Simulation summary

compound  symmetry  functional  remark  electron effective mass [m_e]
tetragonal Ba2ScAgO4  P4/mmm  SCAN+rVV10  -  1.49
trigonal SrMg2PAs  P3m1  GGA-PBEsol  -  0.37
monoclinic In2Se2BrI  Cm  r²SCAN+D4  -  0.21
CsKTl2O2  Cm  N12  -  0.49
rhombohedral BaGa2H6  R3m  GAM  doubtful  1.32
monoclinic Ba5AsP7  Cm  r²SCAN+D4  -  0.47
trigonal CdHgZnTe3  P3m1  TASK  -  0.08
rhombohedral Al4AsSb3  R3m  TPSS  -  0.13
monoclinic KRb2InF4  Pm  LDA  doubtful  0.65
tetragonal HfPb2SiO8  I-4m2  rMGGAC  -  0.28
rhombohedral Mg4S3O5  R3  LMBJ  -  1.66
RbNaGe2H6  Pm  r²SCAN  -  0.44
rhombohedral Cs2AuCl  R-3m  WC  -  0.46
CaMg3P2N6  P1  GGA-PBEsol  -  0.41
rhombohedral ScZn3GaO6  R3m  LDA  -  0.29
trigonal ZrSn3S7Se  P3m1  mTASK  -  0.67
cubic MgCuP  F-43m  r²SCAN  -  0.44
trigonal HgZn2SeTe2  P3m1  TASK  -  0.10
rhombohedral KBrCl2  R-3m  HSE  -  1.00
LiBC4P4  P-43m  GGA-PBEsol  -  7.84
beta-BaHfP2O8  -  r²SCAN  -  0.73
orthorhombic Al4P2AsSb  Pmm2  rSCAN  -  0.28
trigonal PbRuTeO6  P312  HISS  -  1.70
Na2AgCl3  Immm  PBEsol+D3(BJ)  -  0.36
RbCdSbBr2Cl4  C2  optB88-vdW  doubtful  1.27
rhombohedral Pb7STe6  R-3m  GGA-PBEsol  doubtful  0.12
Sb4SSeTe4  Cm  rVV10  doubtful: the gap is so narrow that the bands may be inverted  0.21
rhombohedral Cs2AuH  R-3m  MS1  -  0.43
BeCdSe2  Pmn21  TASK  -  0.23
cubic AgCdIrH6  F-43m  GGA-PBEsol  -  0.57
orthorhombic InGa4As4P  Imm2  LDA  -  0.03
rhombohedral MgAgBr3  R-3  GGA-PBEsol  -  0.29